DFT results

crystal, symmetry, case, method, remark, surface energy [J/m2]
orthorhombic TaVNbWO8, "Imm2, No. 44", "(1 0 0) surface plane, 10.0 Å slab", DFT-PBE, doubtful: it includes the strain energy of another functional's geometry, 1.04
Pt2GeSi, Pmn21, "(100) surface, 5.4 Å film", DFT-PBEsol, -, 1.52
cubic NiCu2, "Fm-3m, No. 225", "(1 1 0) surface plane, 11.4 Å slab", MEAM (force field), -, 1.00
L10 PdNi, -, "(1 1 0) surface plane, 11.3 Å slab", MACE-MPA-0 (machine-learned potential), -, 1.80